pair of substitutional Cl atoms on adjacent top and bottom Se sites in freestanding monolayer 2H-WSe2 / dielectric-dependent range-separated hybrid r2SCAN (remark: such values missed their lab check) / transition level above valence band (+2/+1) 0.58 eV / transition level below conduction band (+2/+1) 1.99 eV / transition level relative to the vacuum level (+2/+1) -5.18 eV / transition level above valence band (+1/0) 1.16 eV / transition level below conduction band (+1/0) 1.42 eV / transition level relative to the vacuum level (+1/0) -4.61 eV
Re (P63/mmc), cleavage along the (0001) plane, cleaved between atomic layers spaced 2.23 Å apart / r2SCAN+rVV10 on r2SCAN geometries (remark: not checked against measurements; in r2SCAN the structure is unstable, or nearly so, even before it's strained; may depend on the slab's thickness) / relaxed work of separation (both faces together, in the 1×1 cell) 6.42 J/m²
amorphous indium zinc oxide with an atomic In:Zn ratio of 1:3, O atom (bonded to 3 In and 1 Zn; 3.82 Å from the defect) at an O vacancy holding one H (charge -1; as H on metal; the missing O was bonded to 1 In and 3 Zn; nearest metals Zn at 1.9 Å, Zn at 2.1 Å, Zn at 2.1 Å, In at 2.2 Å and Zn at 3.1 Å) / HSE06 on r2SCAN geometries (remark: such values missed their lab check; a learned potential made the glass; it may ionize in a larger cell; metals trap two of the electrons, and in HSE06 such forms are almost never as stable as charge +1) / quadrupole coupling C_Q of ¹⁷O 4.27 MHz
bare Ir(111), C atom (bonded to N and 3 C; one of 2 alike) of intact adsorbed W(NtBu)2(NMe2)2, coverage 0.63 per nm² / r2SCAN on r2SCAN+rVV10 geometries / Bader charge of C (ground state) 0.45 e / range of the initial-state C 1s shifts over the like atoms (highest less lowest) 0.07 eV
gas-phase reaction of CuCl with GeH4 giving the oxidative-addition product CuH(GeH3)Cl / ωB97M-V//ωB97X-D3(BJ) (remark: this method missed its lab check on activation energies) / activation enthalpy at 298 K (from separated reactants, triplet path) 260.1 kJ/mol
nitrogen dangling bond with three Ga neighbours plus an added Cl atom, near the interface of Si3N4 grown on the polar faces of Al0.25Ga0.75N, 1.0 Å inside Al0.25Ga0.75N from interface 2, Si3N4/Al0.25Ga0.75N on the (000-1) N face / HSE (remark: one site in one model; the site was built around H, so may be tight; a lower structure may be missing; the passivant also bonds to other atoms; not checked against measurements) / passivation reaction energy (negative if exothermic) exchanging atoms with Cl2 molecules (Fermi level at mid-gap of Al0.25Ga0.75N) 1.22 eV / passivation reaction energy (negative if exothermic) from HCl, releasing 1/2 H2 (Fermi level at mid-gap of Al0.25Ga0.75N) 2.20 eV
amorphous indium gallium oxide with an atomic In:Ga ratio of 1:1, O atom (neighbours Ga at 2.01 Å (which has 4 O), In at 2.17 Å (5 O), In at 2.19 Å (6 O), In at 2.22 Å (5 O); 1.63 Å from the defect) at an O vacancy (charge +2; the missing O was bonded to 4 In; nearest metals In at 2.1 Å, In at 2.2 Å, In at 2.2 Å, In at 2.2 Å and Ga at 3.4 Å), 1 eV broadening, energies calibrated against the measured ZnO peak / r2SCAN with a full core hole (remark: not checked against measurements; a learned potential made the glass) / peak cross-section of the O K-edge absorption (1st of 4 peaks) 1.25 Mb / peak cross-section of the O K-edge absorption (2nd of 4 peaks) 0.84 Mb / peak cross-section of the O K-edge absorption (3rd of 4 peaks) 0.51 Mb / peak cross-section of the O K-edge absorption (4th of 4 peaks) 0.37 Mb
Ti2AlC (titanium aluminum carbide) (P63/mmc), helium trapped by the carbon vacancy, He adjacent to 3 Ti, incl. C vacancy formation, μ_He from He(g), μ_C from pure C / RPBE on rescaled r2SCAN geometries (remark: not checked against measurements) / solution energy (without zero-point energy) 5.44 eV / solution energy (with zero-point energy from r2SCAN) 5.53 eV
amorphous InGaZnO4 (cooled at 3 K/ps), O atom (bonded to 2 In, 1 Ga and 1 Zn; 3.03 Å from the defect) at interstitial H (charge +1; as a hydroxyl; nearest metals Zn at 2.3 Å, Zn at 2.4 Å, Zn at 2.5 Å, Ga at 2.6 Å and In at 2.9 Å) / r²SCAN (remark: such values missed their lab check; a learned potential made the glass; includes a lasting rearrangement of the glass) / quadrupole coupling C_Q of ¹⁷O 3.20 MHz / field-gradient asymmetry η 0.20
dissociation of adsorbed H2 into 2 adsorbed H on Al/Ir-terminated IrAl(110) precovered with I at 4.9 atoms/nm², surface cell area 1.02 nm² / rev-vdW-DF2 (remark: this method missed its lab check on clean surfaces' barriers) / reverse activation barrier from the separately adsorbed products 1.65 eV / energy of the transition state relative to the gas-phase reactant 1.01 eV
bcc Mo(001)/C/bcc Mo(001) junction with 6.7 C atoms per nm², stacking from bottom to top, close-packed rows parallel / r²SCAN (remark: an idealized interface; a lower electronic state may exist) / net Bader charge per area of the C -10.6 e/nm²
alpha-quartz SiO2, S–O defect pair (S_O–O_i), charge-state-specific ground-state geometry / r²SCAN (remark: the supercell may bias an open shell's anisotropy; not checked against measurements) / slope of the formation energy with tensile biaxial strain in the (001) plane (charge +1, Fermi level at the valence band top) -144 meV/% / slope of the formation energy with tensile strain under uniaxial stress along [100] (charge +1, Fermi level at the valence band top, minimum over orientations) -113 meV/% / slope of the formation energy with tensile strain under uniaxial stress along [100] (charge +1, Fermi level at the valence band top, maximum over orientations) -29 meV/%
post-reaction complex of the gas-phase ligand exchange IrCl(CO)3 + Al(N(CH3)2)3 → Ir(N(CH3)2)(CO)3 + Al(N(CH3)2)2Cl, 2S+1 = 1 / PBE0-D3(BJ)//ωB97X-D3(BJ) (remark: not checked against measurements) / enthalpy at 298 K relative to the separated reactants -176.9 kJ/mol
the aqueous cleavage of the Si-Si bond of Si(OH)3-Si(SiH3)3 (a cluster model of silicon) by water, 3 further explicit waters, in pure water, associative path / ωB97M-V/SMD//B3LYP-D4 (remark: this method missed its lab check) / Gibbs energy barrier at 25 °C (largest rise from the reactants or any minimum reached first) 67.3 kJ/mol / log10 of the Eyring rate per bond in s⁻¹ (25 °C, in pure water) 1.0
Pca2₁ ZrO2 with 6.25% Ga on cation sites, compensated by vacancies on 1.56% of O sites, 0% biaxial strain relative to the polar phase's (111) plane, lowest-energy orientation for this phase, one Zr30Ga2O63 SQS cell / GGA-PBEsol (remark: not checked against measurements) / shortest edge of the pseudocubic cell 5.039 Å / middle edge of the pseudocubic cell 5.060 Å / longest edge of the pseudocubic cell 5.250 Å
hexacoordinate site on the (01-12) face of GaF3, reaction Ga(acac)2* + F* + Sn(acac)2(g) → Ga(acac)3* + SnF(acac)(g) at a top Ga atom (originally bonded to 6 F), 2.01 nm² surface cell / RPBE//r2SCAN+rVV10 (remark: not checked against measurements; a state may be metastable) / reaction energy of the ligand's uptake 1.05 eV
an O vacancy near the interface of orthorhombic Hf0.5Zr0.5O2(100) on amorphous Al2O3, 4.2 Å into the amorphous Al2O3 from interface 1, at a site bonded to 3 Al / HISS (remark: one site in one model; shallow levels aren't counted; a lower structure may be missing) / stable charge with the Fermi level at the VBM of orthorhombic Hf0.5Zr0.5O2 2 e / stable charge with the Fermi level at the CBM of orthorhombic Hf0.5Zr0.5O2 0.00 e
monoclinic HfO2 (P21/c), Sc on Hf's site next to Zr on Hf's site, charge 0, spin 1/2, about C1 symmetry, nucleus: Hf with 7 O at 2.03 to 2.21 Å, 2.14 Å from the atom with the most spin / PBEsol on HSE06 geometries / net spin on the atom (in its Voronoi cell) -0.010 electrons
an extra Bi atom in amorphous La2O3, charge +1, mean over cells / r2SCAN+rVV10 on r2SCAN geometries (remark: not checked against measurements; a learned potential made the glass; a lower path may be missing; a saddle is unconfirmed; the glass settles at the lowest site, which raises the barrier) / barrier to migrate 10 Å from its lowest site 6.70 eV
Sb-doped anatase TiO2 (I41/amd) with 3.12% of the Ti sites substituted (9.1×10²⁰ cm⁻³), periodic dopants in the neutral charge state, lattice vectors of the r2SCAN-relaxed undoped host, spin-orbit effects omitted / r²SCAN (remark: not checked against measurements) / shift of the valence band edge on doping (aligned at the host's cores) -0.055 eV / spectral weight kept by the valence band edge 99 % / share of the valence band edge on Sb 0.1 % / shift of the conduction band edge on doping (aligned at the host's cores) 0.055 eV / spectral weight kept by the conduction band edge 95 % / share of the conduction band edge on Sb 0.1 %
Si(100)-(2×1) passivated with one F per dimer atom (two per dimer), etch step Cl(g) → Cl (on its neighbour Si), with none of the surface's bonds parted (the first reaction of Cl• near the Si-Si back bond of (*Si)2SiF2; once the site has reacted with 1 F2), 1.18 nm² surface cell / r2SCAN+rVV10 (remark: this method missed its lab check on barriers; a barrierless path may exist; a lower path may exist; another bond may react more easily; its electronic state is in doubt; semilocal DFT tends to lower or remove radicals' barriers; the etchant has already bound at the start; the path was followed in a higher electronic state; the saddle may be that of another motion) / activation barrier (from the start of the path) 0.23 eV
amorphous Ga-Zn oxide (Ga:Zn = 1:1), Zn atom (bonded to 4 O; 3.32 Å from the defect) at an O vacancy (charge 0; the missing O was bonded to 2 Ga and 1 Zn; nearest metals Ga at 1.2 Å, Ga at 1.7 Å, Zn at 2.7 Å, Ga at 3.1 Å and Zn at 3.3 Å) / r²SCAN (remark: such values missed their lab check; a learned potential made the glass) / quadrupole coupling C_Q of ⁶⁷Zn 35.7 MHz / field-gradient asymmetry η 0.26
AlSb (F-43m) with 6.25% of the Sb atoms replaced by Ge (1.1×10²¹ cm⁻³), neutral dopant repeated periodically, cell clamped at the dopant-free r2SCAN+rVV10 lattice, SO coupling ignored / LAK on r2SCAN geometries (remark: not checked against measurements) / shift of the valence band edge on doping (aligned at the host's cores) 0.136 eV / spectral weight kept by the valence band edge 99 % / share of the valence band edge on Ge 6.0 % / shift of the conduction band edge on doping (aligned at the host's cores) 0.089 eV / spectral weight kept by the conduction band edge 99 % / share of the conduction band edge on Ge 1.4 %
amorphous gallium zinc oxide with an atomic Ga:Zn ratio of 1:2, O atom (bonded to 1 Ga and 3 Zn; 2.74 Å from the defect) at an O vacancy with one H 3.8 Å away (charge -1; as H on metal; the missing O was bonded to 2 Ga and 1 Zn; the metals nearest to the vacant site are Zn at 1.7 Å, Ga at 1.8 Å, Zn at 2.1 Å, Zn at 2.4 Å and Zn at 2.8 Å) / LAK on r2SCAN geometries (remark: such values missed their lab check; a learned potential made the glass; metals trap two of the electrons, and in HSE06 such forms are almost never as stable as charge +1; the sign means little, as η is near 1) / quadrupole coupling C_Q of ¹⁷O 0.95 MHz
zinc-blende ZnS (F-43m), Mn on Zn's site, in its lowest form at each charge / r²SCAN (remark: not checked against measurements) / isotropic principal value of the elastic dipole (positive if it expands the crystal) (charge 0) 2.1 eV
h-BN (P63/mmc), Mg on B's site next to N on B's site, at the measured lattice, charge +1 / r²SCAN (remark: such values missed their lab check, which had only other elements) / initial-state B 1s binding-energy shift from the perfect crystal (one atom 2.3 Å from the defect's centre, the lower in value of 2 sorts there) 0.75 eV / initial-state B 1s binding-energy shift from the perfect crystal (one atom 2.3 Å from the defect's centre, the higher in value of 2 sorts there) 1.63 eV / initial-state B 1s binding-energy shift from the perfect crystal (one atom 3.1 Å from the defect's centre, the lower in value of 2 sorts there) -0.21 eV / initial-state B 1s binding-energy shift from the perfect crystal (one atom 3.1 Å from the defect's centre, the higher in value of 2 sorts there) -0.08 eV / initial-state B 1s binding-energy shift from the perfect crystal (one atom 3.4 Å from the defect's centre) -0.39 eV / initial-state B 1s binding-energy shift from the perfect crystal (one atom 3.7 Å from the defect's centre, the lower in value of 2 sorts there) 1.66 eV
cubic Sc2O3 (Ia-3), F–H defect pair (F_O–H_i), charge -1, C1 symmetry, atom: the defect's F, with 4 Sc and 1 O as neighbours / r²SCAN / single-atom (Einstein) wavenumber (stiffest axis, with all other atoms held) 361 cm-1 / single-atom (Einstein) wavenumber (middle axis, with all other atoms held) 298 cm-1 / single-atom (Einstein) wavenumber (softest axis, with all other atoms held) 208 cm-1
rutile SnO2 (P42/mnm), Si on Sn's site, net spin 1 μB at charge +1 and 0 μB at charge 0 / HISS + one-dimensional multiphonon theory with HSE06 coupling (remark: the carrier changes its orbital on the way; other routes probably dominate; such values missed their lab check badly, and real capture can be far faster) / direct multiphonon capture cross-section at 300 K (electron capture at charge +1) 2.3e-22 cm²
Si vacancy containing extra H near the interface of amorphous SiO2 on amorphous InGaZnO4, at a depth of 1.8 Å in amorphous SiO2 from interface 1 / HSE (remark: one site in one model; a metastable level; the passivant doesn't stay bonded at the defect; includes a wider rearrangement of the stack; its depth differs with its charge; a broken-symmetry spin state; this method missed its lab check) / transition level above valence band of amorphous InGaZnO4 (+3/+2) 0.67 eV
reaction iPr-amd* → CH3CH(CH3)NCCH3* + CH3CH(CH3)N* on Co/Si-terminated CoSi2(110), iPr-amd: N,N'-diisopropylacetamidinate / RPBE//rev-vdW-DF2 (remark: not checked against measurements) / reaction energy (each species adsorbed separately) -1.10 eV
β-Ga2O3 (C2/m), Cd on Ga's site, on the Ga site with 6 O neighbours at a mean 2.00 Å, net spin 1 μB at charge 0 and 0 μB at charge -1 / r²SCAN (remark: from an extrapolated curve; such values missed their lab check) / relaxation energy (charge 0, from the geometry of charge -1) 0.49 eV / Huang Rhys factor (charge 0, from the geometry of charge -1) 10
TiB2 (titanium boride) (P6/mmm), Be dopant on a B site (Be_B) / optB86b-vdW on r2SCAN geometries (remark: not checked against measurements; may not be converged with the cell's size) / solution energy (against bulk Be and bulk B) 1.32 eV